Computed values

r2SCAN predicts that Ru-Al divacancy in RuAl [Pm-3m] (remark: not checked against measurements; its lowest form is 2 × Ru vacancy plus Ru on Al's site; a lower path may exist; uses lower magnetic states in which it wasn't relaxed) has a volume of migration of -6.3 Å^3 and a magnitude of the imaginary frequency at the saddle point of 1.8 THz.
r2SCAN gives a Si vacancy defect in HfSi (hafnium monosilicide) [Pnma, orthorhombic] (remark: not checked against measurements) an a-axis migration volume of 11.0 Å^3, a Vineyard prefactor for migration along a of 9.3 THz and a modulus of the transition state's imaginary vibrational frequency for the jump along the a axis of 4.1 THz.
r2SCAN gives Ti vacancy in TiSi2 [Cmcm] (remark: not checked against measurements; a lower path may exist) a migration volume along c of 7.6 Å^3, a Vineyard attempt frequency along c of 430 THz and an unstable-mode frequency (magnitude) at the saddle point for diffusion along [001] of 1.0 THz.
r2SCAN predicts that complex of one Pt atom on an Al site and one Al vacancy in Al3Pt2 [P-3m1, trigonal] (remark: not checked against measurements; its lowest form is 2 × Al vacancy plus Pt interstitial) has a pressure derivative of the migration enthalpy, ∂Hm/∂p, for jumps within the basal plane of 8.6 Å^3, a Vineyard prefactor of the jump rate, basal-plane hop of 9.2 THz and an absolute value of the imaginary vibrational frequency at the transition state for diffusion within the basal plane of 2.7 THz.
r2SCAN predicts that complex of one Zr atom on an Al site and one Al vacancy in Al3Zr4 [P6/mmm, hexagonal] (remark: not checked against measurements; uses lower magnetic states in which it wasn't relaxed) has a pressure derivative of the migration enthalpy, ∂Hm/∂p, for jumps within the basal plane of 7.7 Å^3, a Vineyard prefactor of the jump rate, basal-plane hop of 15 THz and an absolute value of the imaginary vibrational frequency at the transition state for diffusion within the basal plane of 0.8 THz.
r2SCAN predicts that Al on Ni's site paired with one Ni vacancy in Ni5Al3 [Cmmm] (with the a axis shorter than b) (remark: not checked against measurements; a lower path may exist) has an activation volume of migration along the b axis of 4.1 Å^3, a Vineyard prefactor for migration along b of 20 THz and an unstable-mode frequency (magnitude) at the saddle point for diffusion along the b axis of 3.9 THz.
r2SCAN gives an Al vacancy defect in LuAl3 [Pm-3m, cubic] (remark: not checked against measurements) a volume of migration of 4.0 Å^3, a ν0 (Vineyard) of 6.0 THz and a magnitude of the imaginary frequency at the saddle point of 3.5 THz.
r2SCAN gives V_LaV_Si in LaSi2 (lanthanum disilicide) [I4_1/amd, tetragonal] (remark: not checked against measurements; a lower path may exist) a pressure derivative of the migration enthalpy, ∂Hm/∂p, for jumps within the basal plane of 7.0 Å^3, a Vineyard prefactor of the jump rate, basal-plane hop of 5.0 THz and an absolute value of the imaginary vibrational frequency at the transition state for diffusion within the basal plane of 1.4 THz.
r2SCAN predicts that complex of one Si atom on an Zr site and one Zr vacancy in Zr2Si (dizirconium silicide) [I4/mcm, tetragonal] (remark: not checked against measurements; its lowest form is Si vacancy plus 2 × Si on Zr's site; a lower path may exist; uses lower magnetic states in which it wasn't relaxed) has a migration volume along c of 8.0 Å^3, a Vineyard attempt frequency along c of 3.2 THz and an unstable-mode frequency (magnitude) at the saddle point for diffusion along [001] of 3.1 THz.
r2SCAN gives complex of one Si atom on an Rh site and one Rh vacancy in RhSi (rhodium monosilicide) [Pnma, orthorhombic] (remark: not checked against measurements; a lower path may exist) an activation volume of migration along the b axis of 8.7 Å^3, a Vineyard prefactor for migration along b of 0.75 THz and an unstable-mode frequency (magnitude) at the saddle point for diffusion along the b axis of 2.6 THz.
r2SCAN gives a Mo vacancy defect in Mo3Al8 [C2/m, monoclinic] (cell with β = 101°) (remark: not checked against measurements; a lower path may exist; uses lower magnetic states in which it wasn't relaxed) an activation volume of migration along the b axis of 0.9 Å^3, a Vineyard prefactor for migration along b of 380 THz and an unstable-mode frequency (magnitude) at the saddle point for diffusion along the b axis of 2.3 THz.
r2SCAN gives a Sc self-interstitial in AlSc [Pm-3m, cubic] (remark: not checked against measurements; its lowest form is Sc on Al's site plus Al interstitial; a lower path may exist; uses lower magnetic states in which it wasn't relaxed) a volume of migration of -5.6 Å^3, a ν0 (Vineyard) of 140 THz and a magnitude of the imaginary frequency at the saddle point of 3.0 THz.
r2SCAN predicts that an Y vacancy defect in YSi (yttrium monosilicide) [Cmcm, orthorhombic] (remark: not checked against measurements; a lower path may exist) has an activation volume of migration along the b axis of 12.5 Å^3, a Vineyard prefactor for migration along b of 11 THz and an unstable-mode frequency (magnitude) at the saddle point for diffusion along the b axis of 3.2 THz.
r2SCAN predicts that a Hf vacancy defect in Hf2Si (dihafnium silicide) [I4/mcm, tetragonal] (remark: not checked against measurements) has a migration volume along c of 2.3 Å^3, a Vineyard attempt frequency along c of 7.8 THz and an unstable-mode frequency (magnitude) at the saddle point for diffusion along [001] of 2.5 THz.
r2SCAN gives a Pd self-interstitial in PdSi (palladium monosilicide) [Pnma, orthorhombic] (remark: not checked against measurements) an a-axis migration volume of -0.6 Å^3, a Vineyard prefactor for migration along a of 34 THz and a modulus of the transition state's imaginary vibrational frequency for the jump along the a axis of 1.9 THz.
r2SCAN predicts that an Al vacancy defect in AlAu [P2_1/m, monoclinic] (cell with β = 92°) (remark: not checked against measurements) has an activation volume of migration along the b axis of 5.1 Å^3, a Vineyard prefactor for migration along b of 1.4 THz and an unstable-mode frequency (magnitude) at the saddle point for diffusion along the b axis of 3.3 THz.